Ga₃BN₄ (space group #8) was studied in r2SCAN+rVV10, where its E_form equals -0.63 eV/atom.
ZrB₁₂ (space group #225) was studied in r2SCAN+rVV10, where its E_form equals -0.23 eV/atom.